First-principles data

HSE run on intermetallic NiAgAl [Cmcm, no. 63], fixed NiCuAl cell finished: DOS within ~0.2 eV of EF = 0.192 states/eV per atom